DFT results

(10-10)-oriented CaZnSn surface (No. 186), t_film = 8.0 Å; r²SCAN; work function φ 4.12 eV
(10-10)-oriented MgPtSn surface (No. 189), t_film = 17.2 Å; r2SCAN+D3(BJ); work function φ 4.52 eV
(110)-oriented TaNbW2 surface (No. 225), t_film = 11.3 Å; LDA; work function φ 4.91 eV
(11-20)-oriented V3Mo2 surface (No. 166), t_film = 6.3 Å; MS-B86bl; work function φ 4.62 eV
(100)-oriented V8Cr surface (No. 139), t_film = 13.3 Å; HSE; work function φ 3.68 eV
SnZnSSe, Br substituting for Se in a sheet, 25% Br; LDA (remark: doubtful); work function φ 5.05 eV
(110)-oriented BaY4In5 surface (No. 123), t_film = 8.0 Å; r²SCAN; work function φ 3.54 eV
(010)-oriented Y2PdAuAl4 surface (No. 38), t_film = 6.5 Å; r2SCAN+rVV10; work function φ 4.14 eV
SrCaGe (P-62m), (10-10) surface, 6.9 Å film; r²SCAN; work function φ 2.47 eV
PdSn (P63/mmc), (11-20) surface, 6.1 Å film; GGA-PBEsol; work function φ 4.53 eV
(100)-oriented Sc4FeCo3 surface (No. 139), t_film = 4.3 Å; HISS (remark: doubtful); work function φ 3.24 eV
(10-10)-oriented LaPdGa surface (No. 189), t_film = 18.6 Å; HSE; work function φ 2.36 eV
(010)-oriented Ca2Zn3Ge surface (No. 26), t_film = 7.7 Å; r²SCAN; work function φ 2.64 eV
(110)-oriented D03 Fe3Ge surface, t_film = 6.0 Å; HSE; work function φ 4.48 eV
(010)-oriented Zr2TiRuN4 surface (No. 11), t_film = 4.8 Å; GGA-PBEsol; work function φ 3.35 eV
(100)-oriented Ba4Sr4Ca5 surface (No. 87), t_film = 22.2 Å; r2SCAN+D3(BJ); work function φ 2.32 eV